Simulation summary

DFT (r2SCAN) run on YIrSi(210) (P2_13) finished: work function = 3.98 eV
r²SCAN+rVV10 run on NbBe(210) (Pm-3m) finished: work function = 4.40 eV
DFT (r2SCAN) run on Fe5Sn(111) (Cmmm) finished: work function = 3.98 eV
RPBE run on Ni3RhSi4(110) (P2_1/m), spin-unpolarized finished: work function = 4.51 eV